Sc3Zr2N5 [Immm] / r2SCAN / mass density: 5.53 g cm⁻³ / cohesive energy: 6.86 eV/atom / DOS at E_F: 0.196 per eV per atom